First-principles data

ordered W0.5Mo0.5Ge0.5Si1.5 (Amm2, orthorhombic), (010) slab, film 9.2 angstroms in thickness by r2SCAN → surface energy 2.2 J/m2
PdNiGe2 (palladium nickel germanide) (P2_1/m, monoclinic), (010) slab, film 7.0 angstroms in thickness by BLYP (remark: doubtful: it includes the strain energy of another functional's geometry) → surface energy 0.7 J/m2
MnP-type PdSi (Pnma), (001) surface, 12.1 Å film by RPBE (remark: doubtful: it includes the strain energy of another functional's geometry) → surface energy 1.4 J/m2
Li2SiO3 (Cmc21), (110) surface, 9.3 Å film by rigid-ion Morse (force field) → surface energy 1.0 J/m2
D022 Al3Ti (I4/mmm, tetragonal), (100) slab, film 5.7 angstroms in thickness by PBEsol → surface energy 2.0 J/m2
o-RuZrP, (001) slab, film 7.3 angstroms in thickness by PBE (remark: doubtful: it includes the strain energy of another functional's geometry) → surface energy 2.4 J/m2
AlGa2As2Sb (Cm, monoclinic), (010) slab, film 4.2 angstroms in thickness by SevenNet-0 (machine-learned potential) → surface energy 0.4 J/m2
stishovite (SiO2) (P42/mnm), (100) surface, 6.3 Å film by PBEsol → surface energy 1.3 J/m2; vs measured: SiO2 (phase not stated): mean surface energy 0.2577 J/m² (powder, filler surface in air, sum of dispersion and polar components, gravimetric wetting measurement)
4H-Au, (0001) slab, film 4.8 angstroms in thickness by PET-MAD-S 1.6 (machine-learned potential) → surface energy 0.8 J/m2; vs measured: Au (Fm-3m): mean surface energy 1.4 J/m² (solid-vapor)
ordered In0.25Al0.75As (Cm, monoclinic), (010) slab, film 4.1 angstroms in thickness by PBEsol → surface energy 0.6 J/m2
NiIn2 (I4/mcm), (101) surface, 10.5 Å film by SevenNet-l3i5 (machine-learned potential) → surface energy 0.6 J/m2
Li2Sr2CTe (Pmn21), (100) surface, 8.2 Å film by PBE+D3(BJ) (remark: doubtful: it includes the strain energy of another functional's geometry) → surface energy 0.7 J/m2
intermetallic MnCo2 (P-3m1, trigonal), (0001) slab, film 5.9 angstroms in thickness by PET-OMat-S (machine-learned potential) → surface energy 2.2 J/m2
intermetallic RuCuAl4 (R-3m, rhombohedral), (11-20) slab, film 4.0 angstroms in thickness by LDA → surface energy 1.6 J/m2
MnAs (manganese arsenide) (Pnma, orthorhombic), (100) slab, film 5.4 angstroms in thickness by PBE (remark: doubtful: it includes the strain energy of another functional's geometry) → surface energy 1.6 J/m2
hcp Fe (P63/mmc), (10-11) surface, 5.6 Å film by PET-OMAD-S (machine-learned potential) → surface energy 3.3 J/m2; vs measured: Fe (δ, Im-3m): mean surface energy 1.91 J/m² (at melting point, in argon, zero creep)
Si2N2O (Cmc21), (010) surface, 11.0 Å film by LDA → surface energy 2.4 J/m2
Li2O (Fm-3m), (111) surface, 13.2 Å film by PBEsol → surface energy 0.6 J/m2
ordered MgS0.5Se0.25Te0.25 (P3m1, trigonal), (11-20) slab, film 6.3 angstroms in thickness by PBE (remark: doubtful: it includes the strain energy of another functional's geometry) → surface energy 0.4 J/m2
In3As2Sb (P3m1, trigonal), (11-20) slab, film 4.4 angstroms in thickness by SevenNet-l3i5+D3(BJ) (machine-learned potential) → surface energy 0.5 J/m2
rock-salt SnTe (Fm-3m), (001) surface, 9.6 Å film by PBEsol (remark: doubtful: it includes the strain energy of another functional's geometry) → surface energy 0.3 J/m2
intermetallic FeCo2Pt (Pmmm, orthorhombic), (110) slab, film 4.2 angstroms in thickness by MACE-MPA-0 (machine-learned potential) → surface energy 1.8 J/m2
TiSnS4 (titanium tin sulfide) (Imma, orthorhombic), (110) slab, film 10.2 angstroms in thickness by PBE+rVV10L (remark: doubtful: it includes the strain energy of another functional's geometry) → surface energy 0.4 J/m2
Nb2CN (P-6m2, hexagonal), (11-20) slab, film 7.4 angstroms in thickness by PET-OMAD-S (machine-learned potential) → surface energy 2.7 J/m2